Within r2SCAN ΔSCF on r2SCAN+rVV10 geometries, a Hf atom (in Cl3Hf; bonded to 3 Cl, and to 3 O of the surface) of reacted HfCl4 (split into Cl3Hf (on Hf and O) and Cl (on Hf)) on hydroxylated monoclinic HfO2(-111) surface (2.3 terminal OH/nm², 2.3 bridging OH/nm²) (adsorbed at an areal density of 0.76/nm²) (remark: its lab check passed, but had no case like this; other products may be lower; less sure for a transition metal in a compound) is found to have a hafnium 4f7/2 core-electron binding energy shift (ΔCEBE) from the same level in the substrate of 0.59 eV, a Hf 4f7/2 BE shift from the substrate line (initial-state part only) of 0.53 eV and a final-state relaxation term in BE(Hf 4f7/2) − BE(substrate Hf 4f7/2) of 0.06 eV.

A Hf atom (bonded to 4 Br, and to O of the surface) of intact adsorbed HfBr4 on TMS-functionalized α-cristobalite SiO2(101) with 2.4 O-TMS and 2.4 OH per nm² (adsorbed at an areal density of 0.61/nm²) was studied in r2SCAN ΔSCF on r2SCAN+rVV10 geometries (remark: not checked against measurements; one of several forms of this termination; less sure for a transition metal in a compound), where its hafnium 4f7/2 core-electron binding energy shift (ΔCEBE) from Hf bonded to 4 Br in gaseous HfBr4 equals -1.42 eV, its initial-state term of ΔE_B(Hf 4f7/2) relative to Hf attached to 4 Br in HfBr4 gas equals -0.54 eV and its screening contribution to the Hf 4f7/2 binding energy shift with respect to Hf bound to 4 Br atoms in gaseous HfBr4 equals -0.88 eV.

Within PBEsol ΔSCF on r2SCAN+rVV10 geometries, a Hf atom (in F5H5HfN3W; bonded to 3 N and F, and to 3 N of the surface) of the adsorbed product of the step Hf-N-H* + WF6 → Hf-N-WF5* + HF (earlier: HfCl4 binds at N-H and loses Cl as HCl, then NH3 replaces the grafted group's Cl with NH2, releasing HCl (three times)) on β-Si3N4 (0001) facet functionalized with NH2 at 6.0/nm² and NH at 6.0/nm² (adsorbed at an areal density of 0.67/nm²) (remark: not checked against measurements; the product may have lower forms; less sure for a transition metal in a compound) is found to have a hafnium 4f7/2 core-electron binding energy shift (ΔCEBE) from Hf bonded to 4 Cl in gaseous HfCl4 of -4.40 eV.

A Hf atom (in C8H25HfN4; bonded to 4 N, and to 2 O of the surface) of reacted Hf(NMe2)4 (turned into C8H25HfN4 (with H from the slab, on O and Ti)) on hydroxylated anatase TiO2(001) at a terminal OH coverage of 4.7 nm⁻² (adsorbed at an areal density of 0.78/nm²) was studied in r2SCAN ΔSCF on r2SCAN+rVV10 geometries (remark: not checked against measurements; the real surface's full reconstruction is left out; other products may be lower; less sure for a transition metal in a compound), where its XPS chemical shift of Hf 4f7/2 with respect to Hf bonded to 4 N in TDMAHf vapor equals 1.21 eV, its initial-state part of the Hf 4f7/2 shift (relative to Hf bonded to 4 N in gaseous Hf(NMe2)4) equals 2.27 eV and its final-state (screening) part of the Hf 4f7/2 shift (relative to Hf bonded to 4 N in gaseous Hf(NMe2)4) equals -1.06 eV.